DFT results

- CdGe2O5 (C2/c): r²SCAN net magnetic moment 0.00 μB per atom
- TaS2 (P-6c2): r2SCAN+rVV10 (remark: the magnetic order is undecided) net magnetic moment 0.00 μB per atom